First-principles data

Crystal, System, Theory, Remark, Result
clean α-Al2O3(0001) surface, "surface Al atom (bonded to 3 O, and to F of the adsorbate; 0.2 Å above the adsorbate-free surface's top heavy atom) beside intact adsorbed SF6, coverage 0.73 per nm²", r²SCAN ΔSCF on r²SCAN+rVV10 geometries, "its lab check passed, but had no case like this", Al 2p3/2 chemical shift referenced to the substrate's own Al 2p3/2 line 0.36 eV; Al 2p3/2 BE shift from the substrate line (initial-state part only) -0.11 eV; screening component of the substrate-referenced aluminum 2p3/2 binding-energy shift 0.47 eV
clean NiAl(110) surface, "surface Al atom (bonded to 6 Ni and 2 Al, and to Cl of the adsorbate; 0.2 Å above the adsorbate-free surface's top heavy atom; one of 2 alike) beside intact adsorbed InCl3, coverage 1.08 per nm²", RPBE ΔSCF on r²SCAN+rVV10 geometries, "its lab check passed, but had no case like this", Al 2p3/2 chemical shift referenced to the substrate's own Al 2p3/2 line 0.46 eV
(10-10)-oriented AlN whose outermost Al atoms each carry one NH2 and whose outermost N atoms each carry one H, "Al atom (in AlBr2; bonded to 2 Br, and to 3 N of the surface) of the adsorbed product of the step N-H* + AlBr3 → N-AlBr2* + HBr, coverage 1.08 per nm²", HSE06 ΔSCF on r²SCAN+rVV10 geometries, not checked against measurements; the product may have lower forms, XPS chemical shift of Al 2p3/2 vs. Al bonded to 3 Br in AlBr3(g) -3.67 eV
clean Rh(111) surface, "Al atom (bonded to 3 Cl, and to 3 Rh of the surface) of intact adsorbed AlCl3, coverage 1.01 per nm²", r²SCAN ΔSCF on r²SCAN+rVV10 geometries, "not checked against measurements; at best metastable, as a reacted form is lower", "Al 2p3/2 BE shift from Al with 3 bonded Cl neighbors in AlCl3 vapor (WF of the adsorbate-free surface added) -3.91 eV; aluminum 2p3/2 chemical shift (initial-state part, relative to aluminum bonded to 3 Cl in AlCl3 vapour, after adding the work function of the surface without adsorbates) -1.02 eV; Al 2p3/2 binding-energy shift due to final-state effects, relative to aluminum bonded to 3 chlorine atoms in gaseous AlCl3, after adding the work function of the surface without adsorbates -2.89 eV"
p(2×2) asymmetric-dimer reconstruction of clean Si(100), "Al atom (in C4H10AlO; bonded to O and C, and to Si of the surface) of reacted AlMe2(OiPr) (split into C4H10AlO (on Si) and CH3 (on Si)), coverage 0.85 per nm²", r²SCAN ΔSCF on r²SCAN+rVV10 geometries, not checked against measurements; other products may be lower, Al 2p3/2 core-level binding energy shift ΔEB referenced to Al bonded to O and 2 C in the free Al(CH3)2(OiPr) molecule -0.18 eV; initial-state part of the Al 2p3/2 shift (relative to Al bonded to O and 2 C in gaseous AlMe2(OiPr)) 2.50 eV; final-state (screening) part of the Al 2p3/2 shift (relative to Al bonded to O and 2 C in gaseous AlMe2(OiPr)) -2.68 eV
"silanol-terminated SiO2 (α-cristobalite, (101) face) with 4.9 single ≡Si–OH sites per nm²", "Al atom (bonded to 3 C, and to O of the surface) of intact adsorbed Al(iBu)3, coverage 0.61 per nm²", HSE06 ΔSCF on r²SCAN+rVV10 geometries, not checked against measurements, core-level Al 2p3/2 binding-energy shift (relative to Al bonded to 3 C in gaseous Al(iBu)3) -1.06 eV
bare RuAl(110), "surface Al atom (bonded to 6 Ru and 4 Al, and to Cl of the adsorbate; level with the adsorbate-free surface's top heavy atom) beside adsorbed atomic Cl, coverage 1.00 per nm²", PBEsol ΔSCF on r²SCAN+rVV10 geometries, "its lab check passed, but had no case like this", Al 2p3/2 chemical shift referenced to the substrate's own Al 2p3/2 line 0.65 eV
amorphous Si3N4 with 4.3 NH2 and 4.3 NH per nm², "Al atom (bonded to 3 C, and to N of the surface) of intact adsorbed AlMe3, coverage 0.86 per nm²", r²SCAN ΔSCF on r²SCAN+rVV10 geometries, "not checked against measurements; one small patch, and a learned potential made the glass; the surface is metastable, as it has a lower form", aluminum 2p3/2 core-electron binding energy shift (ΔCEBE) from Al bonded to 3 C in an isolated Al(CH₃)₃ molecule -3.06 eV; initial-state part of the Al 2p3/2 shift (relative to Al bonded to 3 C in gaseous AlMe3) -1.71 eV; final-state (screening) part of the Al 2p3/2 shift (relative to Al bonded to 3 C in gaseous AlMe3) -1.35 eV
bare Ir(111), "Al atom (bonded to 2 Cl and C, and to 3 Ir of the surface) of intact adsorbed AlMeCl2, coverage 0.98 per nm²", RPBE ΔSCF on r²SCAN+rVV10 geometries, not checked against measurements, "core-level Al 2p3/2 binding-energy shift (relative to Al bonded to C and 2 Cl in gaseous AlMeCl2, after adding the adsorbate-free surface's work function) -2.51 eV"